## 2H-indium monoarsenide
PET-MAD-S 1.6 (machine-learned potential) results
shear modulus (VRH average): 26.85 GPa
VRH Young's modulus: 69.51 GPa
C11: 94.27 GPa
C12: 41.68 GPa
C13: 30.84 GPa
C33: 111.7 GPa
observed: InAs (F-43m): shear modulus 28 GPa, Young's modulus 76 GPa (polycrystal)

## Pb₂HgS₂Te (#156)
GGA-PBEsol results
shear modulus (VRH average): 7.74 GPa
VRH Young's modulus: 21.26 GPa
C11: 65.71 GPa
C12: 53.03 GPa
C13: 7.73 GPa
C33: 28.45 GPa